DFT results

Q: What does HSEsol give for Cu3Co4Ru in Cm, #8?
A: The electronic density of states near the Fermi level (within about 0.2 eV) is 0.252 states/eV per atom, the near-E_F spin polarization is -4.71 % and the maximum atom-resolved spin moment is 2.158 μ_B.

Q: What does DFT (PBEsol) give for Sn2S in P6_3/mmc, #194?
A: The electronic density of states near the Fermi level (within about 0.2 eV) is 0.371 states/eV per atom.